4H-silicon carbide, carbon self-interstitial adjacent to the carbon self-interstitial, 4H host, defect of charge 0 at the C site having 4 Si atoms between 1.88 and 1.90 Å away; DFT-r2SCAN (remark: such values missed their lab check); initial-state chemical shift of the carbon 1s binding energy for one atom 3.7 Å from the centre of the defect, referenced to the perfect lattice: 0.23 eV